DFT results

When BeSiN2 [Pmc21] is calculated with r²SCAN, the ΔHf is -1.4 eV per atom.

We ran r²SCAN+rVV10 on NaLiNb2Te4 [C2/m] and found that its ΔHf is -0.7 eV per atom.

When Ca2PtSi3 [P6/mmm] is calculated with r²SCAN, the average vacancy-set energy is 2.05 eV.

When CuSc23Se24S24 [P1] is calculated with r²SCAN, the ΔHf is -1.6 eV per atom.

When NiMn2TiO6 [R-3] is calculated with r²SCAN+U, the V/N is 10 Å^3/atom.

When Fe5As2Te2 [C2/m] is calculated with r²SCAN, the ΔHf is 0.0 eV per atom.

We ran r²SCAN on Sn32GeS7F48 [R3] and found that its ρ_calc is 4.84 g/cc, its ΔE vs. competing phases is 76 meV per atom and its cohesive energy is 3.88 eV per atom.

When Y2Th4SnSe12 [C2/m] is calculated with r²SCAN+rVV10, the calculated energy gap is 2.2 eV.

When CaZnS2 [Pna21] is calculated with r²SCAN, the ΔHf is -1.6 eV per atom.

When LaNi2Rh3 [P6/mmm] is calculated with r²SCAN, the V/N is 16 Å^3/atom.

When Ta2SiC3 [R3m] is calculated with r²SCAN, the bulk modulus B is 269 GPa.

We ran HSEsol on Ti16Ge8O47Se [P1] and found that its magnetization M is 0.0 μB/atom.

When CsHgBr3 [Pm-3m] is calculated with r²SCAN+rVV10, the G-modulus is 12 GPa and the elastic modulus (E) is 31 GPa.

We ran r²SCAN on a neutral O vacancy in Gd2TiO5 [Pnma] and found that its change in net spin moment caused by a single vacancy is 0.00 Bohr magnetons.

When Ni3Rh2AgGa4Bi [P4/nmm] is calculated with r²SCAN, the ΔHf is -0.3 eV per atom.

We ran HSE06 on Rb2PdS [Cmcm] and found that its calculated energy gap is 1.4 eV.

We ran r²SCAN+rVV10 on ZnInBr3 [Pnma] and found that its G-modulus is 11 GPa and its elastic modulus (E) is 28 GPa.

When the (0001) surface of TiOs3Si2 [P-3m1] is calculated with r²SCAN, the surface energy γ is 2.4 J/m².

When the (3 1 -2) surface of Na8Ta9N18 [C2/m] is calculated with r²SCAN, the surface energy γ is 0.7 J/m².

We ran r²SCAN+D4 on BiAs [R32] and found that its magnetization M is 0.0 μB/atom.

We ran r²SCAN on WC-type ZrTe and found that its ΔHf is -1.0 eV per atom.

We ran r²SCAN on Fe2Pd5Pt2 [C2/m] and found that its bulk modulus B is 196 GPa.

We ran an optimally tuned hybrid (PBE-based, with a spin-orbit correction) on CsGaTe2 [I4/mcm] and found that its calculated lowest direct band gap minus fundamental band gap from the optimally tuned hybrid is 0.75 eV.

When Rb2ZnZrSeS3 [Cm] is calculated with r²SCAN, the V/N is 26 Å^3/atom.